Computed values

The Ti_Zr defect in Ba2ScZrO6 (space group Fm-3m) (on 1 of 4 sublattice sites) was studied in r2SCAN (remark: doubtful), where its substitutional energy equals 0.6 eV.

The Bi_In defect (6-fold site) in Pt2In3 (space group P-3m1) (on 1 of 18 sublattice sites) was studied in HSE06 (remark: doubtful: it includes the strain energy of another functional's geometry), where its substitutional energy equals 1.5 eV.